Crystal & Symmetry & Case & Theory & Electron affinity χ [eV] & experiment \\
\hline
CdHgTe2 & P3m1 & (11-20) surface, 4.6 Å film & PBE+D3(BJ) & 2.96 & - \\
wurtzite ZnSe(10-10) surface & P6_3mc & 10.5 Å thick film & HSE06@PBE & 3.65 & ZnSe (cubic, F-43m): electron affinity 4.09 eV \\